Simulation summary

compound & symmetry & case & theory & remark & formation energy E$_{f}$ [eV] \\
\hline
Heusler LiAg$_{2}$In & Fm$\bar{3}$m & V$_{\mathrm{In}}^{0}$ center, 32-atom cell, from the pure elements & PBEsol & - & 1.60 \\
Sr$_{2}$TiTaO$_{6}$ & P4/mmm & V$_{\mathrm{Sr}}^{0}$ center, 30-atom cell, from the pure elements & MACE-MPA-0 (machine-learned potential) & - & 2.09 \\
WMo3Te8 & Pmm2 & neutral Mo vacancy (site 3 of 3), 24-atom cell, from the pure elements & rev-vdW-DF2 & - & 3.03 \\
β-Si3N4 & P63/m & neutral Si vacancy, 28-atom cell, Si-rich & LDA & - & 12.42 \\
AlBNP & P3m1 & neutral B-on-P antisite, under -1% of biaxial strain in the (0001) plane (on the ordered crystal's own axes), 36-atom cell, from the pure elements & SCAN & doubtful: it includes the strain energy of another functional's geometry & 3.16 \\
Ag$_{2}$ReTcO$_{8}$ & I$\bar{4}$ & V$_{\mathrm{O}}^{0}$ center (next to 1 Tc), 24-atom cell, from the pure elements & MACE-MPA-0 (machine-learned potential) & - & 3.29 \\
elpasolite Cs$_{2}$KScCl$_{6}$ & Fm$\bar{3}$m & K$_{\mathrm{Cs}}^{0}$ center, 30-atom cell, from the pure elements & PET-OMAD-S+D3(BJ) (machine-learned potential) & - & 0.61 \\
TiPdSi$_{2}$ & Pmc2$_{1}$ & V$_{\mathrm{Si}}^{0}$ center (next to 3 Pd, 2 Si and 4 Ti), 32-atom cell, from the pure elements & r2SCAN & - & 0.98 \\
Y$_{3}$Ti$_{3}$Al$_{2}$C$_{2}$ & P4mm & Ti$_{\mathrm{i}}^{0}$ center, 30-atom cell, from the pure elements & vdW-DF & doubtful: it includes the strain energy of another functional's geometry & 1.22 \\
Cd3Hg2S5 & R3m & neutral Cd vacancy (site 3 of 3), 30-atom cell, from the pure elements & MACE-MPA-0 (machine-learned potential) & - & 3.08 \\
InGa$_{2}$Sb$_{3}$ & P1 & V$_{\mathrm{In}}^{0}$ center (site 2 of 2), 24-atom cell, from the pure elements & PET-OMat-S (machine-learned potential) & - & 1.90 \\
yttrium scandate & R3c & Y$_{\mathrm{Sc}}^{0}$ center, 30-atom cell, from the pure elements & PBEsol & - & 0.35 \\
Sb$_{4}$S$_{3}$Te$_{3}$ & - & V$_{\mathrm{Sb}}^{0}$ center (next to 1 S and 5 Te) in a sheet, 20-atom cell, from the pure elements & RPBE & doubtful: it includes the strain energy of another functional's geometry & 0.71 \\
Ga$_{3}$Al$_{3}$PSb$_{5}$ & P3m1 & V$_{\mathrm{Al}}^{0}$ center (site 1 of 3), 36-atom cell, from the pure elements & PBE+D4 & - & 3.00 \\
Co3NiSi8 & Cmmm & neutral Si vacancy (next to 3 Co and 1 Ni), 24-atom cell, from the pure elements & MACE-MPA-0 (machine-learned potential) & - & 1.90 \\
TaWMo2N4 & P3m1 & neutral Mo-on-Ta antisite, 32-atom cell, from the pure elements & PBEsol & - & 1.12 \\
ZrTi$_{3}$Si$_{8}$ & Amm2 & V$_{\mathrm{Si}}^{0}$ center (next to 4 Si and 4 Ti), 36-atom cell, from the pure elements & PET-OMat-S (machine-learned potential) & - & 1.35 \\
GeSi$_{11}$ & P3m1 & V$_{\mathrm{Ge}}^{0}$ center, 48-atom cell, Si-rich & revTPSS & doubtful: it includes the strain energy of another functional's geometry & 3.53 \\
LiAlNi$_{4}$Se$_{8}$ & I$\bar{4}$m2 & V$_{\mathrm{Ni}}^{0}$ center, 28-atom cell, from the pure elements & MACE-MPA-0 (machine-learned potential) & - & 1.64 \\
Hf$_{2}$TiS$_{6}$ & P$\bar{3}$m1 & Ti$_{\mathrm{Hf}}^{0}$ center, 36-atom cell, from the pure elements & SevenNet-l3i5+D3(BJ) (machine-learned potential) & - & 0.96 \\
Al$_{3}$Ga$_{3}$As$_{4}$Bi$_{2}$ & Cm & As$_{\mathrm{i}}^{0}$ center, 48-atom cell, from the pure elements & PBE & doubtful & 1.84 \\
Ti$_{3}$Co$_{3}$GeSi$_{2}$ & P31m & V$_{\mathrm{Ti}}^{0}$ center, 27-atom cell, from the pure elements & PET-MAD-S 1.6 (machine-learned potential) & - & 3.09 \\
Nb2Mo2CN3 & P3m1 & neutral Mo vacancy (next to 6 N), 32-atom cell, from the pure elements & PBE & doubtful: it includes the strain energy of another functional's geometry & 2.87 \\
zirconium nitride & P6$_{3}$/mmc & O$_{\mathrm{i}}^{0}$ center, 36-atom cell, Zr-rich & PBEsol & doubtful: it includes the strain energy of another functional's geometry & -1.16 \\